Calculated properties

## AuSb in No. 8
r2SCAN results
CIE 1976 lightness: 93
color coordinate a*: 0.00
yellowness (b*): 0.00
C* (CIELAB color): 1

## FeIn2TeO8 in No. 65
r2SCAN+U results
theoretical density: 6.34 g/cm3

## Ta3Fe8In in No. 156
HSE06 results
calculated VBM–CBM gap: 0.00 eV

## LaZn4 in Cmcm
r2SCAN results
ε_2 at 3 eV excluding the intraband (Drude) term: 8.0
ε_2 at 5 eV excluding the intraband (Drude) term: 8.5